| compound | symmetry | system | theory | remark | result |
|---|---|---|---|---|---|
| Mg-doped tetragonal (P42/nmc) ZrO2 with Mg on 3.12% of cation sites and compensating vacancies on 1.56% of O sites | - | film constrained in plane to the (001) net of the polar phase, biaxially strained by -1%, own lowest-energy orientation, alloy modeled by one Zr31MgO63 SQS | r2SCAN+rVV10 | not checked against measurements | theoretical band gap (counting any defect levels) 4.50 eV |
| SiH3OC(CH3)(CHC(CH3)(O))(ads) → SiH2OC(CH3)(CHC(CH3)(O))(ads) + H(ads) on Cu(111) | - | - | harmonic transition-state theory on rev-vdW-DF2 | this method missed its lab check on barriers; a lower, chelated state may have been missed; it probably has a faster way to split | log10 of the forward rate constant in s⁻¹ (200 °C) 12.4; log10 of the forward rate constant in s⁻¹ (300 °C) 12.4; log10 of the forward rate constant in s⁻¹ (400 °C) 12.3 |
| native copper oxide, modeled as Cu2O(100) with 5.6 bridging OH groups per nm², versus amorphous SiO2 with 4.1 OH groups per nm² | - | initial uptake of (ethylcyclopentadienyl)(pyrrolyl)ruthenium with no inhibitor, precursor pressure of 10 Pa | transition-state theory on rev-vdW-DF2//r2SCAN+rVV10 (no better than guessing on published processes) | this method missed its lab check on sticking probabilities; first steps on ideal surfaces, not a film's selectivity; one patch of a glass that a learned potential made; the limits are for a further step that takes 1 s or no time; the slab has a lower form; this approach missed its lab check on selectivity; uptake on SiO2 is rough; uptake on oxidised Cu may be too high | lower limit of log10 of the uptake rate on oxidised Cu over that on SiO2 (150 °C) -10.1; upper limit of log10 of the uptake rate on oxidised Cu over that on SiO2 (150 °C) -3.2 |
| Be-alloyed rock-salt MgO containing 4 Be in place of Mg per 16 formula units | - | model: one quasi-random cell, film orientation: (001), biaxial strain: +2%, space group: P1 | DFT-LDA | not checked against measurements | strain energy relative to the stress-free cell 11.0 meV per formula unit; mean in-plane stress (positive if tensile) 4.8 GPa |
| stepped silicon (001)-(2×1) surface, nonrebonded SB edge structure, all other surface sites capped by H | - | reaction SiHCl3(g) → SiCl3* + H* (dissociative adsorption) at two neighbouring atoms of a step's edge (bare Si and bare Si), cell cross-section 4.73 nm² parallel to the surface | transition-state theory on rev-vdW-DF2//r2SCAN+rVV10 | r2SCAN+rVV10 missed its lab check on barriers; a spin crossing wasn't calculated; its electronic state is in doubt | log10 of the rate constant of crossing the barrier in s⁻¹ (from the adsorbed state, 800 °C) 11.4; log10 of the rate constant of crossing the barrier in s⁻¹ (from the adsorbed state, 1000 °C) 11.5 |
| α-cristobalite SiO2(101) slab with single (Q3) silanols at a coverage of 4.9 nm⁻² | - | Ta atom (bonded to 5 F, and to O of the surface) of intact adsorbed TaF5, surface concentration Γ = 0.61 nm⁻² | HSE06 ΔSCF on r2SCAN+rVV10 geometries | not checked against measurements; less sure, as electrons probably drifted into a level that the hole pulls down; less sure for a transition metal in a compound | core-level Ta 4f7/2 binding-energy shift (relative to Ta bonded to 5 F in gaseous TaF5) -1.30 eV |
| amorphous form of InGaZnO4 | - | In atom (neighbours O at 2.08, 2.09, 2.13, 2.20 and 2.27 Å; nearest metal Zn at 3.11 Å; 2.35 Å from the defect) at an O vacancy (charge +2; the missing O was bonded to 3 In and 1 Zn; nearest metals In at 2.2 Å, In at 2.4 Å, Zn at 2.5 Å, In at 2.5 Å and Zn at 3.1 Å) | r2SCAN meta-GGA | not checked against measurements; a learned potential made the glass; without the cell's charged background, about 0.2 eV higher per unit of positive charge; with the core hole its sign may differ | initial-state In 1s binding-energy shift (relative to its element's mean in the defect-free film) 0.68 eV; initial-state In 1s binding-energy shift (relative to the same atom without the defect) 0.77 eV |
| clean Mo(110) | - | reaction Cl* + AlMe2* → AlMe2Cl (ligand's removal by a reducing agent's fragment; following AlMe2Cl → AlMe2* + Cl*; the grafted Al is bonded to three Mo of the surface), cell cross-section 1.12 nm² parallel to the surface | transition-state theory on RPBE//r2SCAN+rVV10 | not checked against measurements; the products lie above the transition state | log10 of the rate constant of crossing the barrier in s⁻¹ (100 °C) 6.9; log10 of the rate constant of crossing the barrier in s⁻¹ (200 °C) 8.0; log10 of the rate constant of crossing the barrier in s⁻¹ (300 °C) 8.7; log10 of the rate constant of crossing the barrier in s⁻¹ (400 °C) 9.2 |
| RhSi | Pnma, #62 | freestanding nanowire (growth direction [010], diameter 0.75 nm), 10 atoms per unit cell, composition Rh5Si5, T = 300 K, transport along the wire axis | PBEsol on rescaled r2SCAN geometries | not checked against measurements; functionals differ widely on its moments; its moments gain little, and may vanish with more k-points | ballistic conductance (Fermi level shifted by -0.2 eV) 3.03 G₀; ballistic conductance (Fermi level shifted by -0.1 eV) 3.14 G₀; ballistic conductance (Fermi level shifted by +0.1 eV) 4.08 G₀; ballistic conductance (Fermi level shifted by +0.2 eV) 3.48 G₀ |
| amorphous In-Ga-Zn-O (In:Ga:Zn = 2:1:1) | - | In atom (bonded to 6 O; 3.92 Å from the defect) at an O vacancy holding one H (charge +1; as H on metal; the missing O was bonded to 2 In and 2 Zn; nearest metals Zn at 2.0 Å, In at 2.2 Å, In at 2.2 Å, Zn at 2.5 Å and Zn at 3.5 Å) | r2SCAN meta-GGA | such values missed their lab check, which had only other elements; a learned potential made the glass | quadrupole coupling C_Q of ¹¹⁵In -241 MHz; field-gradient asymmetry η 0.84 |
| amorphous HfSiO4 network | - | reaction Hf-O + NH3 → Hf-NH2 + H-O of one molecule with one Hf-O bond, at one representative 2.11 Å Hf–O bond, attacked Hf coordinated by 6 O, leaving O by 1 Si and 2 Hf at 92° and 135° to that bond | r2SCAN+rVV10 | barely checked against measurements; a learned potential made the glass; other bonds change too; probably about 0.2 eV too low, to judge by coupled cluster on molecules; the search is unsure in glasses with a metal; the attacked bond doesn't fully break | transition-state energy (relative to the free gas and the empty glass) 1.49 eV; activation barrier (from the molecule's lowest state beside the bond) 1.91 eV |
| TiI4 adsorbed on a free monolayer of MoS2 | - | coverage 0.72 per nm², intact | rev-vdW-DF2//r2SCAN+rVV10 | not checked against measurements | adsorption energy (negative if bound) -0.56 eV |
| peroxide defect formed by hole self-trapping (charge state +2) in amorphous In-Ga-Zn-O (In:Ga:Zn = 1:4:1) | - | charge +2, as a peroxide ion, with O bonded to Ga at 1.96 Å, In at 2.28 Å, and O bonded to In at 2.12 Å, In at 2.26 Å, In at 2.61 Å | r2SCAN meta-GGA | a learned potential made the glass; the holes would rather be in the valence band | O-O bond length 1.528 Å; highest harmonic wavenumber of the defect's atoms, with the host held 810 cm-1; mean Bader charge of that O -0.71 e |
| FeSi2 | P4/mmm, #123 | Fe randomly substituted for Si, 6.2 per 100 lattice sites, i.e. 9% of the Si sublattice, ferromagnetic initialization, static lattice, directionally averaged | r2SCAN + Kubo-Greenwood on PBEsol geometries | not checked against measurements; the true value may be far higher, owing to localization; the host has few or slow carriers, so it may be off severalfold; functionals differ widely on it; this functional tends to overestimate metals' moments | residual resistivity of one spin channel alone (spin parallel to the starting moments) 320 μΩ cm; residual resistivity of one spin channel alone (spin antiparallel to the starting moments) 800 μΩ cm |
| isolated neutral Sc–Sr atom pair | - | spin-polarized (unrestricted), lowest state found | scalar-relativistic r2SCAN | - | expectation value of S² (1.2 Å apart) 3.76; expectation value of S² (1.3 Å apart) 3.76; expectation value of S² (1.4 Å apart) 3.76; expectation value of S² (1.5 Å apart) 3.76; expectation value of S² (1.6 Å apart) 3.76; expectation value of S² (1.8 Å apart) 3.77 |
| bare W(110) | - | reaction EtI → C2H5* + I* (EtI = iodoethane), 1.13 nm² cell, gas at 10 Pa | transition-state theory on optB88-vdW//r2SCAN+rVV10 | r2SCAN+rVV10 missed its lab check on sticking probabilities; with estimated vibrations | Arrhenius activation energy of the reaction from the adsorbed state (250 °C) 0.16 eV; log10 of the rate constant of the reaction from the adsorbed state in s⁻¹ (250 °C) 12.1; log10 of the reverse rate constant in s⁻¹ (250 °C) -5.0; log10 of the reaction probability per collision (250 °C) 0.0 |
| clean Ru(0001) | - | reaction [C5H14NSi]* + AlMe3 → Me* + [C5H14NSi]AlMe2* (AlMe3 = trimethylaluminium) at a full inhibitor layer of (dimethylamino)trimethylsilane (bound by SiMe3(NMe2) → SiC5H14N* + ½ H2; 1.9 per nm²), cell footprint 1.57 nm² | r2SCAN+rVV10 | an unconfirmed saddle | reacting Al-N distance at the transition state 1.96 Å; reacting Al-C distance at the transition state 3.05 Å; reacting C-Ru distance at the transition state 2.21 Å |
| Al(C2H5)Cl* → Al(C2H5)* + Cl* on RhAl(110) | - | - | non-spin-polarized r2SCAN+rVV10//rev-vdW-DF2 in VASP | the same calculation in rev-vdW-DF2 missed its lab check; these minima needn't be the lowest | forward barrier from the local minimum just before the transition state 0.042 eV; reverse barrier from the local minimum just after the transition state 0.166 eV |
| the reaction SiClN(C(CH3)(NCH3))(CH3)* → SiN(C(CH3)(NCH3))(CH3)* + Cl* on Ni/Si-terminated NiSi(111) | - | - | RPBE//rev-vdW-DF2 | not checked against measurements | reaction energy (each species adsorbed separately) -1.31 eV |
| Zr(NMe2)4 adsorbed on hydroxylated rutile SnO2(110), with 4.7 terminal OH and 4.7 bridging OH per nm² | - | coverage 0.78 per nm², reacted: ZrC8H26N4 (with H2 from the surface, on O) | r2SCAN+rVV10 | not checked against measurements; depends on the slab's thickness; other products may be lower | reactive adsorption energy from the gas (negative if exothermic) -3.48 eV |
| Si(001)/Si4O5N2 interface | - | Si dangling bond (backed by three Si, a model of the Pb1 centre) with added H near the interface, located in Si, interface 2 at a distance of 1.1 Å | r2SCAN meta-GGA | one site in one model; shallow levels aren't counted; a lower structure may be missing | stable charge across the gap of Si 0.00 e |
| the gas-phase dissociative ionization e⁻ + GaMe2(OEt) → GaMe(OEt)⁺ + CH3 + 2 e⁻ | - | - | PBE0-D3(BJ)//ωB97X-D3(BJ) | not checked against measurements | thermochemical threshold energy at 0 K 9.51 eV |
| reaction Ir(cyclo[CCH2CH2CHCHCH2CH2CH])* → Ir* + cyclo[CCH2CH2CHCHCH2CH2CH]* on Ir(111) precovered with 3.9 C per nm² | - | 1.03 nm² of surface per periodic cell | rev-vdW-DF2 | this method missed its lab check on clean surfaces' barriers; the layer rearranges into a higher form than its reference, and a lower one may exist; the search may have missed a lower arrangement of the layer; a lower path may have been missed; DFT didn't follow the whole path | activation barrier from the adsorbed reactant 2.23 eV; reverse activation barrier from the separately adsorbed products 0.70 eV |
| NiAl | Pm-3m, #221 | - | r2SCAN + defect scattering theory | not checked against measurements | residual resistivity per at.% of excess Ni (dilute limit, with Ni on Al's site as the compensating defect) 3.65 μΩ cm; residual resistivity per at.% of excess Al (dilute limit, with Ni vacancy as the compensating defect) 8.30 μΩ cm |
| a bilayer of MoSSe (S-Mo-Se from the bottom) on MoSSe (Se-Mo-S from the bottom) in AbA BaB stacking | - | sites lettered from the bottom, anions in capitals | rev-vdW-DF2 with spin-orbit coupling | not checked against measurements | valence band maximum relative to the vacuum above (at Γ) -4.888 eV; share of the valence band maximum on layer 1 from the bottom 50 %; share of the valence band maximum on layer 2 from the bottom 50 %; conduction band minimum relative to the vacuum above (at 0.52 of the way from Γ to K) -3.934 eV; share of the conduction band minimum on layer 1 from the bottom 50 %; share of the conduction band minimum on layer 2 from the bottom 50 % |
| gas-phase dissociative electron attachment e⁻ + BMe(OMe)2 → B(OMe)2⁻ + CH3 | - | - | r2SCAN-D4//ωB97X-D3(BJ) | not checked against measurements | thermochemical threshold energy at 0 K 3.90 eV |
| Ba3Al5 | P63/mmc, #194 | r2SCAN lattice parameters and atomic positions | HSE06 hybrid DFT | - | mean Fermi velocity 4.87 ×10⁵ m/s |
| gaseous Ta(OEt)2⁻ | - | triplet, anion of: diethoxotantalum | PBE0-D3(BJ)//ωB97X-D3(BJ) | the singlet is spin-contaminated, so the true gap is probably about twice this; a ground state's spin is unsure | electronic energy of the singlet relative to the triplet 0.22 eV |
| β-Si3N4(0001) covered with NH2 (6.0 nm⁻²) and NH (6.0 nm⁻²) | - | band of the scissor of NH2 bonded to Hf and Si (mixed with the scissor of NH2 bonded to Hf; 4 modes per cell) at the reacting site after the step N-HfCl3* + NH3 → N-HfCl2(NH2)* + HCl (earlier: HfCl4 binds at N-H and loses Cl as HCl), cell covering 1.5 square nanometres | r2SCAN+rVV10 | such values missed their lab check in r2SCAN+rVV10; the product may have lower forms | harmonic wavenumber (intensity-weighted mean) 1555 cm-1; harmonic wavenumber with D in place of H 1150 cm-1 |
| V3PN | Cmcm, #63 | r2SCAN-optimized geometry with lattice parameters a < c < b | HSE06 hybrid DFT | - | mean Fermi velocity 4.27 ×10⁵ m/s |
| one Sc atom on a free-standing pristine MoSe2 monolayer with the trigonal prismatic 1H structure | - | - | HSE06+rVV10 on r2SCAN+rVV10 geometries | the same calculation in r2SCAN+rVV10 missed its lab check; a lower state that displaces an atom of the sheet isn't counted | binding energy (at its deepest site, against the free atom, positive if bound) 1.61 eV |
| gaseous WF5⁻ | - | triplet, anion of: tungsten pentafluoride | ωB97X-D3(BJ) | - | zero-point energy 0.261 eV; lowest harmonic wavenumber 92 cm-1; highest harmonic wavenumber 642 cm-1 |